| compound | space group | system | theory | remark | E$_{form}$ [eV] |
|---|---|---|---|---|---|
| Cu5Ge | R32 | neutral Ge vacancy, 24-atom cell, Cu-rich | PBEsol | doubtful | 1.45 |
| Mg3RuZn8 | P3m1 | neutral Mg vacancy (next to 4 Mg and 12 Zn), 36-atom cell, from the pure elements | HSE06 | doubtful: it includes the strain energy of another functional's geometry | 1.40 |
| Ba$_4$Sr$_5$Ir | I4/mmm, No. 139 | neutral Ba monovacancy, supercell size: 30 atoms, reference: pure elements | r2SCAN+SOC | doubtful: it includes the strain energy of another functional's geometry | 1.02 |
| In$_5$Al | Cmmm, No. 65 | neutral Al monovacancy, 36-site supercell, μ_Al at the Al-rich limit | HSE06 | doubtful: it includes the strain energy of another functional's geometry | -0.10 |
| Ta$_2$Nb$_5$ | C2/m, No. 12 | neutral Ta monovacancy, 28-site supercell, μ_Nb at the Nb-rich limit | SevenNet-l3i5 (machine-learned potential) | - | 2.72 |
| Na$_2$CS$_3$ | C2/c, No. 15 | neutral Li interstitial, supercell size: 36 atoms, reference: pure elements | PBEsol | - | -0.73 |
| GaAlAsSb | Pmm2, No. 25 | neutral Sb monovacancy (next to 2 Al and 4 Ga), supercell size: 24 atoms, reference: pure elements | r2SCAN | - | 1.23 |
| MgCd$_2$S$_2$Te | P3m1, No. 156 | neutral Te monovacancy, supercell size: 24 atoms, reference: pure elements | PBEsol | - | 1.74 |
| TaRhCoZn | F$\bar{4}$3m, No. 216 | neutral Ta-on-Co antisite, supercell size: 32 atoms, reference: pure elements | BEEF-vdW | doubtful: it includes the strain energy of another functional's geometry | 1.59 |
| CeNiB$_4$ | I4/mmm, No. 139 | neutral Ce monovacancy (20-fold site), supercell size: 24 atoms, reference: pure elements | SevenNet-0 (machine-learned potential) | - | 4.87 |
| Hf$_5$Ta$_2$C$_7$ | P$\bar{1}$, No. 2 | neutral C monovacancy (next to 5 Hf and 1 Ta), supercell size: 28 atoms, reference: pure elements | PBEsol | - | 1.26 |
| Rh$_2$PtIn | P4/mmm, No. 123 | neutral Rh-on-In antisite, supercell size: 32 atoms, reference: pure elements | PBEsol | - | 0.82 |
| Au$_{12}$AgZn$_3$ | P4/mmm, No. 123 | neutral Au monovacancy (site 3 of 5), supercell size: 32 atoms, reference: pure elements | MACE-MPA-0 (machine-learned potential) | - | 0.42 |
| Hf$_4$Ir$_3$Cu | Pmm2, No. 25 | neutral Hf monovacancy (next to 2 Hf and 7 Ir), supercell size: 32 atoms, reference: pure elements | PET-OMAD-S (machine-learned potential) | - | 4.28 |
| Y$_4$Zn$_3$Ga | R$\bar{3}$m, No. 166 | neutral Y monovacancy (next to 3 Ga and 5 Zn), supercell size: 32 atoms, reference: pure elements | HSE06 | doubtful: it includes the strain energy of another functional's geometry | 2.35 |
| TiSnPt$_2$S$_8$ | P2/m, No. 10 | neutral Sn-on-S antisite (site 4 of 4), supercell size: 24 atoms, reference: pure elements | rVV10 | - | 0.65 |
| PdCoGe | P-62m | neutral Co-on-Ge antisite (next to 3 Co, 2 Ge and 6 Pd), 27-atom cell, from the pure elements | r2SCAN+rVV10 | not the ground state; doubtful: it includes the strain energy of another functional's geometry | 1.17 |
| LaRh2P2 | P3221 | neutral La vacancy, 30-atom cell, from the pure elements | PBEsol | - | 3.77 |
| Mg$_2$Pd$_5$Au$_5$ | C2/m, No. 12 | neutral Pd monovacancy (next to 8 Au, 2 Mg and 2 Pd), supercell size: 36 atoms, reference: pure elements | HSE06 | doubtful: it includes the strain energy of another functional's geometry | 1.36 |
| Ga$_2$Al$_3$BN$_6$ | R3, No. 146 | neutral Al monovacancy, supercell size: 48 atoms, reference: pure elements | MACE-MPA-0+D3(BJ) (machine-learned potential) | - | 7.01 |
| Cs$_3$SO$_4$F | P$\bar{4}$3m, No. 215 | neutral O monovacancy, supercell size: 36 atoms, reference: pure elements | r2SCAN+rVV10 | doubtful: it includes the strain energy of another functional's geometry | 3.36 |
| Zn$_6$S$_4$SeTe | Cm, No. 8 | neutral Te-on-Zn antisite (site 4 of 6), supercell size: 36 atoms, reference: pure elements | WC | doubtful: it includes the strain energy of another functional's geometry | 3.47 |
| ZrNbCN | Pmm2, No. 25 | neutral Zr monovacancy (next to 4 C and 2 N), supercell size: 32 atoms, reference: pure elements | MS1 | doubtful: it includes the strain energy of another functional's geometry | 5.01 |
| Mg$_4$PtCu | I422, No. 97 | neutral Pt-on-Cu antisite, supercell size: 48 atoms, reference: pure elements | PET-OMAD-S (machine-learned potential) | - | -1.47 |
| PtAu$_3$ | C2/m, No. 12 | neutral H interstitial, 32-site supercell, μ_Pt at the Pt-rich limit | WC | doubtful: it includes the strain energy of another functional's geometry | 0.22 |
| BeZnTe$_2$ | Cm, No. 8 | neutral Zn monovacancy (site 1 of 2), supercell size: 32 atoms, reference: pure elements | PBEsol | - | 2.16 |
| Sc$_6$As$_2$Te$_3$Se | C2/m, No. 12 | neutral Sc monovacancy (next to 1 As, 2 Se and 3 Te), supercell size: 36 atoms, reference: pure elements | LDA | doubtful: it includes the strain energy of another functional's geometry | 1.65 |
| CrPt$_2$Al | P4/mmm, No. 123 | neutral Cr monovacancy, supercell size: 32 atoms, reference: pure elements | PBEsol | - | 0.52 |
| ordered Ba$_{0.75}$Ca$_{0.25}$Te | Cmmm, No. 65 | neutral Ca-on-Ba antisite (site 2 of 2), supercell size: 32 atoms, reference: pure elements | SevenNet-l3i5 (machine-learned potential) | - | 0.33 |
| Rb2KTeH | P4/mmm | neutral K interstitial, 40-atom cell, from the pure elements | PET-OMat-S (machine-learned potential) | - | 1.63 |
| TaOCl$_2$Br | C2/m, No. 12 | neutral Ta monovacancy, supercell size: 30 atoms, reference: pure elements | rVV10 | - | 10.45 |
| Au$_5$Ag$_6$Cu | Immm, No. 71 | neutral Au monovacancy (site 2 of 3), supercell size: 36 atoms, reference: pure elements | r2SCAN | - | 0.88 |